| compound | symmetry | case | method | remark | result |
|---|---|---|---|---|---|
| Na monomer on bare InAs(110) | - | - | transition-state theory on rev-vdW-DF2 with r2SCAN+rVV10's prefactor | the same calculation in r2SCAN+rVV10 missed its lab check on barriers | single-path hopping rate in the second most favourable direction at 25 °C 860 s⁻¹; single-path hopping rate in the second most favourable direction at 100 °C 72000 s⁻¹; single-path hopping rate in the second most favourable direction at 250 °C 1.1e+07 s⁻¹; single-path hopping rate in the second most favourable direction at 400 °C 1.8e+08 s⁻¹ |
| Rh(acac)(CO)2 adsorbed on Rh(211) precovered with 5.6 CH3 per nm² | - | 1.78 nm² cell, acac: acetylacetonate | rev-vdW-DF2 | - | shortest rhodium-rhodium bond from adsorbate to surface 2.67 Å; shortest adsorbate-to-substrate C–Rh bond distance 1.97 Å; shortest adsorbate-to-substrate O–Rh bond distance 2.01 Å; longest intra-adsorbate C-C bond length 1.51 Å; d_Rh–O of the adsorbed species 2.20 Å; longest C-O bond length in the adsorbate 1.32 Å |
| non-crystalline In–Ga–Zn oxide with [In]:[Ga]:[Zn] = 1:3:6 | - | Ga atom (bonded to 4 O; 3.00 Å from the defect) at interstitial H (charge -1; as a hydroxyl; nearest metals Zn at 2.6 Å, Zn at 2.7 Å, Zn at 2.9 Å, Ga at 3.0 Å and In at 3.2 Å) | r²SCAN | such values missed their lab check; a learned potential made the glass; it may ionize in a larger cell; metals trap two of the electrons, and in HSE06 such forms are almost never as stable as charge +1 | NQCC C_Q for Ga-71 17.9 MHz; EFG asymmetry parameter η 0.58 |
| Ge-Si bond breaking by OH⁻(aq) in SiGe modeled as a GeH$_{2}$(SiH$_{3}$)-SiH$_{3}$ cluster | - | direct path (no adduct), 1 extra explicit water, 1 M etchant | LC-ωPBE-D3(BJ)/SMD//B3LYP-D4 | this method missed its lab check; the change with temperature is unreliable; with so few waters the barrier may be far off; ωB97M-V's barriers for Ge and SiGe are far above those from measured etch rates | log10 of the Eyring rate constant per bond (s⁻¹) at 80 °C and 1 M etchant -3.8 |
| non-crystalline In–Ga–Zn oxide with [In]:[Ga]:[Zn] = 3:1:1 | - | 42 In atoms, quenched sample no. 7, free of defects | r²SCAN | not checked against measurements; a learned potential made the glass | initial-state contribution to the indium 1s binding-energy shift, averaged over the 16 atoms bonded to 5 O and referenced to the average of all indium atoms 0.09 eV; initial-state contribution to the indium 1s binding-energy shift, averaged over the 24 atoms bonded to 6 O and referenced to the average of all indium atoms -0.09 eV |
| zinc monoxide | - | palladium incorporated on the zinc sublattice (Pd$_{\mathrm{Zn}}$), charge +2, spin 1, about C3v symmetry, nucleus: O with 3 Zn at 2.00 to 2.01 Å and 1 Pd at 2.01 Å, 2.01 Å from the atom with the most spin | r2SCAN on HSE06 geometries | - | ¹⁷O C$_{Q}$ -4.70 MHz; N↑ − N↓ in the atom's Voronoi cell -0.019 electrons |
| Si$_{0.5}$Ge$_{0.5}$(001)/SiO$_{2}$ heterostructure with the Si$_{0.5}$Ge$_{0.5}$ epitaxially strained to Si | - | Si atom (bonded to 1 H at 1.46 Å and 3 O at 1.63 to 1.65 Å; bonded to the added H; 2.0 Å into the amorphous SiO2 from the interface) at interstitial H (charge -1; 2.0 Å into the amorphous SiO2 from the interface) in a stack | PBEsol ΔSCF on HSE06 geometries | atoms' shifts narrowly missed their lab check; one small model of the interface; the alloy is an ordered stand-in; the frozen core made Si's shifts 12% too large in test molecules; includes this model's interface dipole | Si 2p core-level shift relative to the mean binding energy inside defect-free Si$_{0.5}$Ge$_{0.5}$ 2.47 eV; initial-state contribution to the Si 2p core-level shift relative to the mean line position inside defect-free Si$_{0.5}$Ge$_{0.5}$ 0.81 eV; contribution of final-state effects to the silicon 2p XPS peak shift from the mean position inside the Si$_{0.5}$Ge$_{0.5}$ without the defect 1.66 eV |
| Hf$_{0.5}$Zr$_{0.5}$O$_{2}$:Zn (Pca2₁, 3.12% cation-site substitution, 1.56% of O sites vacant for charge balance) | - | Zr$_{16}$Hf$_{15}$ZnO$_{63}$ SQS supercell, one configuration, matched to the polar phase's (001) plane at +2% biaxial strain, own lowest-energy orientation | r²SCAN | not checked against measurements | energy above the polar Pca2_1 film -14.4 meV per formula unit |
| gaseous Al2(C8H18As)2(Et)4 (C8H18As has SMILES CC(C)(C)[As-]C(C)(C)C) | - | from the crystal with space group P2/c, 2 formula units per primitive cell, hypothetical packing copied from the In analogue | rev-vdW-DF2 | - | permanent electric dipole moment (μ) 0.16 D; mean Al-C bond length 2.002 Å; mean Al-As bond length 2.587 Å |
| hafnium(IV) silicate | I4$_{1}$/amd | silicon vacancy defect next to phosphorus incorporated on the silicon sublattice (v$_{\mathrm{Si}}$–P$_{\mathrm{Si}}$), charge 0, C1 symmetry, atom: the defect's P, with 4 O as neighbours | r²SCAN | - | largest principal self-force constant with all other atoms frozen 74.6 eV/Å²; on-site force constant along the intermediate principal axis (all other atoms fixed) 59.0 eV/Å²; smallest eigenvalue of the on-site force-constant matrix with all other atoms held fixed 54.3 eV/Å² |
| amorphous form of In$_{2}$O$_{3}$ | - | O atom (bonded to 4 In; 3.10 Å from the defect) at interstitial H (charge -1; as a hydroxyl; nearest metals In at 2.4 Å, In at 2.6 Å, In at 2.6 Å, In at 2.9 Å and In at 2.9 Å) | LAK on r2SCAN geometries | such values missed their lab check; a learned potential made the glass; it may ionize in a larger cell; metals trap two of the electrons, and in HSE06 such forms are almost never as stable as charge +1; includes a lasting rearrangement of the glass; the sign means little, as η is near 1 | NQCC C_Q for ¹⁷O -1.48 MHz |
| bare (0001)-oriented ruthenium surface | - | C atom (bonded to H and 2 C, and to 3 Ru of the surface; one of 2 alike) of intact adsorbed NiCp2, θ = 0.99 nm⁻² | r2SCAN ΔSCF on r2SCAN+rVV10 geometries | not checked against measurements; partly dissociated, with a bond stretched by over 18% | XPS chemical shift of C 1s vs. C bonded to 4 H in CH$_{4}$(g) (adsorbate-free surface work function added) -1.16 eV; initial-state C 1s binding energy shift (vs. C bound to 4 H in gaseous CH$_{4}$, work function of the adsorbate-free surface added) 3.15 eV; final-state (FS) term of the C 1s CLS (ref. C bound to 4 H in CH$_{4}$ gas, adsorbate-free surface WF added) -4.31 eV |
| amorphous InGaZnO4 of low density (5.53 g/cm³) | - | Ga atom (bonded to 4 O; 2.82 Å from the defect) at interstitial H (charge +1; as a hydroxyl; nearest metals Ga at 2.3 Å, Zn at 2.3 Å, Zn at 2.7 Å, Ga at 2.8 Å and In at 3.0 Å) | r²SCAN | such values missed their lab check; a learned potential made the glass | NQCC C_Q for Ga-71 15.4 MHz; EFG asymmetry parameter η 0.41 |
| non-crystalline In–Ga–Zn oxide with [In]:[Ga]:[Zn] = 1:3:2 | - | O atom (neighbours Ga at 1.93 Å (which has 5 O), In at 2.11 Å (5 O), Ga at 2.15 Å (5 O); 2.47 Å from the defect) at an O vacancy with one H 4.2 Å away (charge 0; as H on metal; the missing O was bonded to 2 In and 1 Ga; the metals nearest to the vacant site are Ga at 1.9 Å, Zn at 1.9 Å, Zn at 2.3 Å, In at 3.1 Å and Ga at 3.8 Å) | LAK on r2SCAN geometries | not checked against measurements; a learned potential made the glass; this form is never the stable one in HSE06 | A$_{iso}$(¹⁷O) -27.4 MHz; smallest-magnitude principal component of the oxygen-17 hyperfine interaction -21.8 MHz; ¹⁷O hyperfine principal value (intermediate in magnitude) -22.1 MHz; oxygen-17 principal hyperfine parameter A of largest magnitude -38.4 MHz |
| aluminium arsenide | - | oxygen incorporated on the arsenic sublattice next to carbon incorporated on the arsenic sublattice (O$_{\mathrm{As}}$–C$_{\mathrm{As}}$), charge 0, atom: C with 4 Al at 1.94 to 2.03 Å, part of the defect | HSE06 ΔSCF on r2SCAN geometries | such values missed their lab check; one k-point can split like atoms by about 0.3 eV | C 1s XPS chemical shift vs. C on the As site (q = -1) 0.45 eV |
| α-quartz silicon(IV) oxide | - | lithium interstitial next to magnesium incorporated on the silicon sublattice (Li$_{\mathrm{i}}$–Mg$_{\mathrm{Si}}$), total magnetic moment 2 μB for q = +1 and 1 μB for q = 0 | r²SCAN | the spin is unsure; this method missed its lab check | ε(+/0) − E$_{v}$ 0.32 eV; E$_{c}$ − ε(+/0) 6.28 eV |